DFT results

| formula | symmetry | case | method | result |
|---|---|---|---|---|
| I5 In4 Na1 | R-3m | +2.4% biaxial strain in the (0001) plane | PET-OMat-S (machine-learned potential) | energy relative to the unstrained structure 1.797 meV per atom; mean in-plane stress σ_∥ (positive = tensile) 0.275 GPa |
| Fe6 Si1 Zn1 | R-3m | - | DFT-r2SCAN | electronic density of states near the Fermi level (within about 0.2 eV) 0.881 states/eV per atom; degree of spin polarisation around E_F -59.63 %; maximum atom-resolved spin moment 2.625 μ_B |
| NbVNi4 | Pmmn | - | PET-OMat-S (machine-learned potential) | atomic volume 12.3 Å³ per atom |
| TaNi3 | Pmmn | -0.5% biaxial strain in the (001) plane | DFT-r2SCAN | largest Ta–ligand distance in the first coordination shell 2.620 angstrom; out-of-plane strain ε_⊥ for the (001) orientation 0.453 % |